DFT results

AlZnNi4Zr2 (P-3m1)
functional: MS-B86bl
remark: doubtful: it includes the strain energy of another functional's geometry
formation enthalpy: -0.5 eV atom⁻¹

MgGa2 (I4/mmm)
functional: r2SCAN+SOC
formation enthalpy: 0.0 eV atom⁻¹
lab value: MgGa2 (phase not stated): formation enthalpy = -34.2 kJ/mol (referred to solid Mg and solid Ga)

PtCs2SSe (Imm2)
functional: LDA
remark: doubtful: it includes the strain energy of another functional's geometry
formation enthalpy: -1.0 eV atom⁻¹

Ga2In3As3PSb (Cm)
functional: r²SCAN
formation enthalpy: -0.3 eV atom⁻¹